With r2SCAN+rVV10, we obtain for RuCp2 adsorbed on GaAs(110), with one OH on each top Ga and one H on each top As (adsorbed as the whole molecule, 0.74 per square nanometre) (remark: the surface is metastable, as it has a lower form) a deformation energy of the substrate of 0.04 eV, an adsorbate preparation energy of 0.02 eV, an interaction energy of the deformed adsorbate and surface of -0.71 eV and a dispersion component of the adsorption energy from the nonlocal correlation functional of -0.37 eV.